DFT results

compound; space group; case; functional; electron effective mass [m0]
orthorhombic C3H7NO2Se; #19; on the lattice of C3H7NO2S; r²SCAN+D3(BJ); 2.54